Simulation summary

Calculations on Cu on Zr's site in monoclinic ZrO2 [P21/c] (charge 0, spin 1/2, about C1 symmetry, nucleus: O with 2 Zr at 2.08 to 2.11 Å and 1 O at 2.38 Å, with the most spin) with HSE06 yield an isotropic ¹⁷O hyperfine coupling a of -44.4 MHz, an axial ¹⁷O hyperfine coupling b (A∥ = a + 2b) of -120 MHz, a quadrupole coupling eQVzz/h of ¹⁷O of -13.4 MHz, a field-gradient asymmetry η of 0.24, a net spin on the atom (in its Voronoi cell) of 0.792 electrons and a net s spin on the atom (in its PAW sphere) of 0.011 electrons.
Calculations on the gas-phase ion-pair formation e⁻ + Sn(OH)(OiPr) → Sn(OiPr)⁺ + OH⁻ + e⁻ with CCSD(T)//ωB97X-D3(BJ) (remark: not checked against measurements) yield a thermochemical threshold energy at 0 K of 8.66 eV.
Calculations on the gas-phase dissociative ionization e⁻ + SiF3(Me-amd) → SiF3 + Me-amd⁺ (rearranged) + 2 e⁻ (Me-amd: N,N'-dimethylacetamidinato) with PBE0-D3(BJ)//ωB97X-D3(BJ) (remark: not checked against measurements) yield a thermochemical threshold energy at 0 K of 12.77 eV.
With r²SCAN on r²SCAN+rVV10 geometries, we obtain for an isolated slab with 6 metal-atom layers built from bulk P21/c Hf0.5Zr0.5O2 in the (010) orientation (Hf and Zr alternating from plane to plane, clean and uncapped) (remark: not checked against measurements) a surface energy (mean of both faces) of 1.47 J/m2, an energy relative to the bulk monoclinic (P21/c) phase of 404.7 meV per cation and a magnitude of the difference between its faces' vacuum levels of 0.02 eV.
With r²SCAN-D4//ωB97X-D3(BJ), we obtain for dissociative ionization of gaseous NbF5 into NbF4 + F⁺ + 2 e⁻ by electron impact (remark: not checked against measurements) a thermochemical threshold energy at 0 K of 23.04 eV.
Calculations on the reaction Si3H8(g) + H* → SiH3* + Si2H6(g) (exchange with a surface group; the molecule's Si atom gives one of its own H atoms to the leaving group, and takes the surface's) at a surface Si atom on H/Si(110) (surface supercell of 1.25 nm²) with HSE06-D3(BJ)//r²SCAN+rVV10 (remark: not checked against measurements) yield an adsorption energy before reaction (negative if bound) of -0.49 eV, a reaction energy (from the separated reactants to the separated products) of -0.24 eV, a reaction energy (from the separated reactants to the adsorbed products, before desorption) of -0.53 eV and a desorption energy of the gaseous product of 0.29 eV.
With HSE06, we obtain for Ni on B's site in cubic BAs [F-43m] (remark: less sure for a partly filled d or f shell; this method missed its lab check) a transition level above valence band (+1/0) of 0.14 eV, a transition level below conduction band (+1/0) of 1.69 eV, a transition level above valence band (0/-1) of 0.61 eV and a transition level below conduction band (0/-1) of 1.21 eV.
Calculations on an O atom (bonded to 3 Ga; 2.78 Å from the defect) at interstitial H (charge -1; as a hydroxyl; nearest metals Ga at 2.4 Å, Ga at 2.5 Å, Zn at 2.5 Å, Ga at 2.7 Å and Ga at 2.9 Å) in amorphous Ga-Zn-O with Ga:Zn = 1:1 with r²SCAN (remark: such values missed their lab check; a learned potential made the glass; metals trap two of the electrons, and in HSE06 such forms are almost never as stable as charge +1; includes a lasting rearrangement of the glass) yield a quadrupole coupling C_Q of ¹⁷O of 5.29 MHz and a field-gradient asymmetry η of 0.30.